DFT results

At the DFT-r2SCAN level, Sr4GaSn3 [No. 25] shows a bulk modulus B of 36 GPa.
According to DFT-r2SCAN, Sr2CaAl [No. 99] has an atomic volume of 39.7 Å³/atom.
At the DFT-r2SCAN level, Sc2Pt9Au [No. 123] shows a reflectance trough wavelength of 700 nm and a reflectivity at the bottom of the spectral dip of 53 %.
At the DFT-r2SCAN level, Sc2CrZrS6 [No. 146] shows a minimum chromium–sulfur bond distance d_min of 2.49 Å, a minimum zirconium–sulfur bond distance d_min of 2.54 Å and a minimum scandium–sulfur bond distance d_min of 2.55 Å.
At the r2SCAN+U level, Na2MnGa2O6 [No. 12] shows an energy above the convex hull of 2 meV atom⁻¹ and a crystallographic density Dx of 4.64 g/cc.
According to r2SCAN+rVV10, BaYbAsCl [No. 160] has an atomic volume of 29.6 Å³/atom.
At the DFT-r2SCAN level, Ba2Zn3Al4Ge [No. 115] shows a resistivity–mean free path product along the worst axis of 45.3 ×10⁻¹⁶ Ω m².
At the r2SCAN + SOC level, CdGeO3 (cadmium metagermanate) [No. 15] shows a spin-orbit-induced spin splitting in the valence band of 0.00 meV, a VB spin-splitting coefficient α of 0.00 eV Å, a conduction band spin-splitting energy of 0.00 meV and a conduction-band spin-splitting constant α of 0.00 eV Å.